First-principles data

* Pt2PdNi5 [R3m], Co_{Ni} (site 4 of 5), 20% Co substitution: DFT-r2SCAN density of states N(E) averaged over approximately EF ± 0.4 eV 0.945 states/eV per atom, spin polarisation of the electronic states near the Fermi level -66.02 %, total spin magnetic moment of the cell 5.699 μB, largest atomic spin magnetic moment 2.022 μB
* (010)-oriented Ca2MgS3 surface [Immm], 13.8 Å thick film: DFT-PBEsol CBM depth below vacuum 2.4 eV
* MgLaAg [P31m], Pt_{Ag} (next to 3 La and 6 Mg), substituted fraction x = 1/9: AM05 density of states N(E) averaged over approximately EF ± 0.4 eV 0.979 states/eV per atom
* Ga2PAs [R-3m], (0001) surface, 13.0 Å film: DFT (LDA) surface energy γ 1.5 J m-2
* (110)-oriented MgYPdAg surface [F-43m], 12.0 Å thick film: r²SCAN+D3(BJ) density of states N(E) averaged over approximately EF ± 0.2 eV 0.623 states/eV per atom
* (110)-oriented Hf6N5 surface [C2/m], 9.1 Å thick film: DFT-HSE06 density of states N(E) averaged over approximately EF ± 0.2 eV 0.322 states/eV per atom
* TiAl [Pmma]: DFT-r2SCAN cell volume per atom 16 A^3/atom
* (0001)-oriented hcp Hf surface [P63/mmc], 7.5 Å thick film: rSCAN (remark: doubtful: it includes the strain energy of another functional's geometry) surface energy γ 2.0 J m-2
* (100)-oriented Ba2CuN2 surface [I4/mmm], 4.0 Å thick film: SevenNet-l3i5 (machine-learned potential) surface energy γ 0.4 J m-2
* (010)-oriented Sr2HfBiO6 surface [P21/c], 6.0 Å thick film: HSE12+SOC (remark: doubtful: this k-mesh is coarse for a metal) E_vac − EF 5.2 eV
* (001)-oriented Ta2Cr surface [I4/mmm], 19.3 Å thick film: DFT-PBEsol E_vac − EF 4.2 eV
* (10-10)-oriented 2H-CuAlO2 surface [P63/mmc], 9.9 Å thick film: DFT-PBEsol calculated minimum vertical band gap 2.066 eV
* Li2MgIn [Fm-3m], (110) surface, 9.4 Å film: HSE12s+SOC (remark: doubtful: it includes the strain energy of another functional's geometry) surface energy γ 0.7 J m-2
* TiMoS2Te2 [P-6m2], Al substituting for Mo, 1 in 4: rev-vdW-DF2 unit cell dimension a 3.416 angstrom, c lattice constant 12.92 angstrom, ⟨d⟩ from the doped site to its 6 NNs 2.825 angstrom, relative change in volume per atom 0.597 %
* Ca2NiTe4O10Cl2 [P-1]: M08-HX calculated maximum gap around the Fermi energy 7.367 eV, calculated HOMO-LUMO gap 7.367 eV, largest atomic spin magnetic moment 1.756 μB
* CsMgInAs2 [C2/m]: AM05 electron effective mass 0.16 m₀
* ZrTa2Ir2Ga2 [R-3m]: PET-OMat-S (machine-learned potential) formation enthalpy -0.5 eV/atom
* TiNbNi2 [Imma]: DFT-r2SCAN calculated energy band gap 0.0 eV
* In2SeS [Pmn21]: DFT-HSE06 calculated minimum vertical band gap 2.352 eV
* SnGeSi6 [P3m1], neutral V_{Ge}, 32-atom supercell, referenced to the pure elements: DFT-r2SCAN formation enthalpy 3.5 eV
* Cs3GaP2 [P21/c], Hg_{Ga} (site 1 of 2), substituted fraction x = 1/8: revTPSS (remark: doubtful: it includes the strain energy of another functional's geometry) substitution energy 1.4 eV
* Al2SiS [I-42d]: DFT (LDA) C33 106.4 GPa, C44 44.41 GPa, νH 0.293, aggregate compressional wave velocity VP 7.236 km s⁻¹, transverse wave speed cT in a polycrystalline solid 3.915 km s⁻¹, Debye temperature from elastic constants 470.4 K
* Nb2B3 [C2/c], Ti substituting for Nb (12-fold site), 1 in 20: SOGGA density of states N(E) averaged over approximately EF ± 0.4 eV 0.285 states/eV per atom
* CdNiF4, slab model of the (010) surface, ~10 Å slab cut parallel to {110} of the tetragonal parent structure, with H occupying the outermost F sites: DFT-r2SCAN (remark: doubtful) CBM depth below vacuum 4.3 eV
* (11-20)-oriented Cs2Rb2HgBi2 surface [R-3m], 9.5 Å thick film: DFT-PBEsol surface energy γ 0.2 J m-2
* δ′-Ti2N [I41/amd], Au substituting for Ti, 1 in 20: DFT-HSE06 (remark: doubtful: it includes the strain energy of another functional's geometry) substitution energy 3.7 eV
* TaNbMoMn [P4mm], (110) surface, 13.2 Å film: r²SCAN+rVV10 (remark: doubtful: the cells may be in different spin or electronic states, so their differences needn't come from the stated change) E_vac − EF 4.6 eV
* Cd3HgZnS5 [R3m], (11-20) surface, 6.1 Å film: DFT-HSE06 calculated minimum vertical band gap 2.526 eV
* RhSbS3 [P21/m], two-dimensional structure, 1-layer slab: HSE06+D3(BJ) calculated minimum vertical band gap 1.268 eV
* (110)-oriented AgAsO3 surface [C2/m], 4.1 Å thick film: TASK CBM depth below vacuum 3.6 eV
* BaCoP2O7 [P-1], N_{O} (site 2 of 7), 3.57% N substitution: r²SCAN+rVV10 total spin magnetic moment of the cell 13 μB, largest atomic spin magnetic moment 2.787 μB
* CaSb2O4 [C2/m], two-dimensional structure, 1-layer slab: HISS calculated energy band gap 4.5 eV